Calculated properties

crystal; method; remark; result
BaAg2(011) [Imma] on a Pd3Sn(111) [Pm-3m] substrate; r²SCAN+rVV10; -; "work of separation per unit area 1.76 J m-2; minimum interfacial distance 2.72 Å; CPD -2.43 eV"
MoS2(0001) [P63/mmc] on a ZnTe(111)B [F-43m] substrate; r²SCAN+rVV10; -; "work of separation per unit area 0.153 J m-2; minimum interfacial distance 2.43 Å; interfacial dipole shift -0.898 eV"
PbSe(100) [Fm-3m] on a MgSiAs2(101) [I-42d] substrate; r²SCAN+rVV10; -; "work of separation per unit area 0.682 J m-2; minimum interfacial distance 2.50 Å; interfacial dipole shift -0.345 eV"
Rh2P(110) [Fm-3m] on an IrO2(100) [P42/mnm] substrate; r²SCAN+rVV10; -; "work of separation per unit area 2.30 J m-2; minimum interfacial distance 1.71 Å; CPD -1.30 eV"
ZrSe3(001) [P21/m] on a CuInSe2(103) [I-42d] substrate; r²SCAN+rVV10; -; "work of separation per unit area 0.233 J m-2; minimum interfacial distance 2.39 Å; interfacial dipole shift -0.282 eV"
R-3m RbLaSe2(11-20) on P42/mnm SnO2(100); r²SCAN+rVV10; -; "work of separation per unit area 1.14 J m-2; minimum interfacial distance 2.45 Å; interfacial dipole shift -2.09 eV"
BaSO4(001) (baryte type) covered by Pt(111); r²SCAN+rVV10; this method failed a lab check: a work of adhesion's change between two substrates; "interface separation energy 0.570 J m-2; interfacial work of adhesion (bounded above by 2γ of the metal) 0.568 J m-2; contact angle (CA) 137 °"
SrZrO3(100) [Pm-3m] on a Ba2SnO4(001) [I4/mmm] substrate; r²SCAN+rVV10; -; "work of separation per unit area 2.57 J m-2; minimum interfacial distance 2.12 Å; interfacial dipole shift 1.12 eV"